{"compound": "C14 SrMg₂", "method": "r2SCAN meta-GGA", "magnetization M [μB/atom]": 0.00}
{"compound": "molybdenum phosphide", "space_group": "I4₁md", "method": "linear response in PBEsol", "λ_ep": 0.53}
{"compound": "Sr₃CaSi₂S₈", "space_group": "P1", "method": "r2SCAN meta-GGA", "volume per atom [Å3/atom]": 24.2}
{"compound": "BeB₂S₄", "space_group": "Pc", "method": "r2SCAN meta-GGA", "ion-clamped dielectric constant": 5.98, "minimum optical phonon frequency at q = 0 [cm^-1]": 167, "highest zone-centre phonon wavenumber with the longitudinal-optical (LO) correction [cm^-1]": 764, "average frequency ω_avg of the polar lattice vibrations [cm^-1]": 577}